{"formula": "4H-SiC", "sg": "P63mc", "case": "Zr on C's site, 4H polytype, quasi-cubic (k) C site, charge +1, 1 unpaired electron, Zr relaxed off the site, no free-carrier scattering, averaged over directions", "xc": "PBEsol (partly with r2SCAN force constants) + T-matrix and Boltzmann transport", "remark": "the same calculation in r2SCAN missed its lab check on dopants that give free carriers; the defect's scattering is probably a little low; leaves out scattering by the defect's spin or reorientation; rough, as it's largely extrapolated to long waves; from a small supercell, whose images affect the defect strongly", "lattice thermal conductivity κ_L (300 K, 1e21 defects/cm³) [W/(m·K)]": 45.2}
{"formula": "rutile O2Sn", "sg": "P4_2/mnm, no. 136", "case": "interstitial H (H_i), direction-averaged, defect charge +1, carrier-phonon scattering not included", "xc": "PBEsol (partly with r2SCAN force constants) + T-matrix and Boltzmann transport", "remark": "the same calculation in r2SCAN missed its lab check on dopants that give free carriers; the defect's scattering is probably a little low", "k_L (300 K, defect conc. 1e17 cm⁻³) [W/(m·K)]": 38.4, "lattice thermal conductivity κ_L (300 K, 1e18 defects/cm³) [W/(m·K)]": 38.3, "lattice thermal conductivity at 300 K for a defect concentration of 1 × 10¹⁹ cm⁻³ [W/(m·K)]": 37.8, "phonon thermal conductivity at 300 K and a defect density of 1 × 10²⁰ cm⁻³ [W/(m·K)]": 33.8, "lattice thermal conductivity κ_L (300 K, 1e21 defects/cm³) [W/(m·K)]": 20.4}
{"formula": "zinc-blende GaP", "sg": "F-43m, no. 216", "case": "C incorporated on the Ga sublattice (CGa), +1 charge state, excluding phonon scattering by free carriers", "xc": "PBEsol (partly with r2SCAN force constants) + T-matrix and Boltzmann transport", "remark": "the same calculation in r2SCAN missed its lab check on dopants that give free carriers; the defect's scattering is probably a little low", "k_L (300 K, defect conc. 1e17 cm⁻³) [W/(m·K)]": 96.8, "lattice thermal conductivity κ_L (300 K, 1e18 defects/cm³) [W/(m·K)]": 95.7, "lattice thermal conductivity at 300 K for a defect concentration of 1 × 10¹⁹ cm⁻³ [W/(m·K)]": 86.8, "phonon thermal conductivity at 300 K and a defect density of 1 × 10²⁰ cm⁻³ [W/(m·K)]": 52.5, "lattice thermal conductivity κ_L (300 K, 1e21 defects/cm³) [W/(m·K)]": 21.0}
{"formula": "BN", "sg": "F-43m", "case": "interstitial As, charge +3, no free-carrier scattering, 1e20 defects/cm³", "xc": "HSE06 (partly with r2SCAN force constants) + T-matrix and Boltzmann transport", "remark": "the same calculation in r2SCAN missed its lab check on dopants that give free carriers; the defect's scattering is probably a little low", "κ_ph at 300 K for a 20 nm phonon-boundary scattering length [W/(m·K)]": 46.5, "κ_ph at 300 K for a 100 nm phonon-boundary scattering length [W/(m·K)]": 89.5, "κ_ph at 300 K for a 1000 nm phonon-boundary scattering length [W/(m·K)]": 136}